Calculated properties

(11-20) rhombohedral V2ZnN surface (R-3m, no. 166), 7.1 Å film / optB88-vdW / DOS near E_F (about ±0.2 eV) 0.693 states/eV per atom
(001) cubic BaPdIn surface (P2_13, no. 198), 10.7 Å film / PBEsol / DOS near E_F (about ±0.2 eV) 0.667 states/eV per atom
(100) tetragonal CaGe3 surface (I4/mmm, no. 139), 7.6 Å film / PBEsol / DOS near E_F (about ±0.2 eV) 0.421 states/eV per atom
CaLaIrCu (Amm2), (010) surface, 10.1 Å film / r2SCAN+SOC / DOS near E_F (about ±0.2 eV) 0.652 states/eV per atom
(10-11) rhombohedral Ir2PdSn4 surface (R-3m, no. 166), 10.8 Å film / HSE06 / DOS near E_F (about ±0.2 eV) 0.443 states/eV per atom
(10-10) hexagonal Hf3Ir3GaGe2 surface (P-62m, no. 189), 22.5 Å film / PBEsol / DOS near E_F (about ±0.2 eV) 0.452 states/eV per atom
tetragonal BaMgCu (P4/nmm, no. 129) / vdW-DF-C09 / DOS near E_F (about ±0.2 eV) 0.741 states/eV per atom
(0001) hexagonal WPt3 surface (P6_3/mmc, no. 194), 9.2 Å film / r2SCAN+D3(BJ)+SOC / DOS near E_F (about ±0.2 eV) 0.491 states/eV per atom
Zr4CSb2As, (11-20) film, about 7 Å thick, with P for the outermost Sb / HSE03 / DOS near E_F (about ±0.2 eV) 0.575 states/eV per atom
(010) orthorhombic CaPtAl surface (Pbcm, no. 57), 15.1 Å film / rev-vdW-DF2 / DOS near E_F (about ±0.2 eV) 0.366 states/eV per atom
(11-20) trigonal MoCoNi surface (P3m1, no. 156), 5.2 Å film / PBEsol / DOS near E_F (about ±0.2 eV) 1.365 states/eV per atom / spin polarisation in the vicinity of the Fermi level -32.94 % / highest spin moment of any atom 1.393 μ_B
Sc3BiTe2, (001)-oriented film, about 12 Å thick (on the ordered crystal's own axes), with S for the outermost Te / PBEsol / DOS near E_F (about ±0.2 eV) 0.902 states/eV per atom
(001) monoclinic Ti3V2N4 surface (C2/m, no. 12), 12.4 Å film / BEEF-vdW / DOS near E_F (about ±0.2 eV) 0.655 states/eV per atom
Zr2Co2Sn, (100) film, about 11 Å thick (on the ordered crystal's own axes), with Fe for the outermost Co / HISS / DOS near E_F (about ±0.2 eV) 0.294 states/eV per atom / spin polarisation in the vicinity of the Fermi level 48.73 % / highest spin moment of any atom 3.142 μ_B
Co2AgAl (P3m1), (11-20) surface, 8.1 Å film / r²SCAN / DOS near E_F (about ±0.2 eV) 0.499 states/eV per atom / spin polarisation in the vicinity of the Fermi level -45.27 % / highest spin moment of any atom 2.147 μ_B
(111) cubic Hf2Rh6C surface (Fm-3m, no. 225), 4.6 Å film / r²SCAN (remark: doubtful) / DOS near E_F (about ±0.2 eV) 1.208 states/eV per atom